Calculated properties

Formula  System  Theory  Electron affinity [eV]
MoSe2  two-dimensional crystal  PBEsol  3.8
Bi2Te3  sheet, +0.5% biaxial strain in its plane  PBE  4.6